{"formula": "Co₄Zn₅", "sg": "I4/mmm", "xc": "r²SCAN", "magnetization M [Bohr magnetons per atom]": 0.70}
{"formula": "KMnO₇RbV₂", "sg": "P4₂/mnm", "xc": "r²SCAN+U", "current spin polarization P (maximized over direction) [%]": 0.00, "maximal altermagnetic spin-splitting energy [eV]": 0.00, "average altermagnetic (AM) splitting of opposite-spin bands [eV]": 0.000, "energy gain of the most stable altermagnetic configuration over the lowest non-altermagnetic one [meV per magnetic atom]": -0.1}